Computed values

DFT (PBEsol) gives Ir2NiAu2 [R-3m] a lowest q = 0 optical phonon frequency ν_opt (minus sign if imaginary) of 50.81 1/cm.
SevenNet-0 (machine-learned potential) gives Bi2 Sr3 [P-3m1, #164] an atomic volume of 41.4 Å3/atom.
DFT-LDA predicts that ordered Ge0.75Si0.25 [R3m, #160] (ε_biax = +1% in the (0001) plane) has a calculated smallest direct gap of 0.251 eV.
DFT (r2SCAN) predicts that orthorhombic SnS [Pnma, #62] (+2% axial strain in the [001] direction) has a longest S bond length in the first coordination shell of 2.641 Å and a strain averaged over the two transverse directions of -0.594 %.
r2SCAN+D3(BJ)-ATM gives Bi2 Cl1 I1 Se2 [Cm, #8] an effective mass of electrons of 0.39 m₀.
DFT (r2SCAN) predicts that WMoSi2 [Imm2] has a calculated VBM–CBM gap of 0.00 eV.
PBEsol+DMFT predicts that L21 CrCo2Al (ε_biax = -1% in the (001) plane) has a largest lasting magnetic moment of any d shell in the paramagnetic regime of 2.167 μB and a maximum instantaneous local moment of a d shell of 2.794 μB.
DFT (r2SCAN) gives Cu2 O2 Sr1 [I41/amd, #141] an atomic volume of 14.7 Å3/atom.